Simulation summary

formula; space group; theory; remark; energy of formation [eV/atom]
YBi₃O₄Se₂; Amm2; mBEEF; -; -1.5
NaSnH; P21/m; HSE06 hybrid DFT; -; -0.1
SrIr₂Zn; R-3m; r2SCAN meta-GGA; -; -0.3
TaWPt6; P-6m2; r2SCAN meta-GGA; -; -0.5
Ca₄Cu₄As₂BiSb; Imm2; optB88-vdW; -; -0.7
lithium platinate; C2/m; DFT (PBEsol); -; -1.4
Cd₄SSe₂Te; Cm; DFT-LDA; doubtful: it includes the strain energy of another functional's geometry; -0.5
CaPtNiSi₂; I-4m2; r2SCAN meta-GGA; -; -0.8